First-principles data

GaZn2SbN4 (I-4, No. 82) / HSE06 / calculated band gap: 1.9 eV
(ICl3O)(Cl2) (Cm) / r2SCAN+D4 / density: 2.62 g/cm³